[DFT-PBEsol] HgMnTe2 (space group P3m1) (remark: not the ground state): net magnetic moment μ = 1.24 μB/atom
[DFT-r2SCAN] CdZn5Se4Te2 (space group P31m), +0.8% biaxial strain in the (0001) plane: directional harmonic mean hole mass ⟨1/mh*⟩⁻¹ = 0.297 m_0, energy relative to the unstrained structure = 1.070 meV/atom, average in-plane stress (tensile positive) = 0.925 GPa